Compound  Symmetry  Case  Method  Result
ScCuOS  R-3m  Se substituting for O, 1 in 8  rVV10  calculated largest gap near E_F 0.877 eV; calculated energy gap between occupied and unoccupied states 0.877 eV
ScPdAuAg  I-4m2  -  DFT-PBEsol  density of states within about 0.2 eV of the Fermi energy 0.374 states/eV per atom; average band velocity magnitude at E_F 5.232 10⁵ m/s; polycrystalline shear modulus in the Voigt-Reuss-Hill approximation 56.85 GPa; polycrystalline Young's modulus (Hill) 150.8 GPa; C11 186.2 GPa; C12 124.0 GPa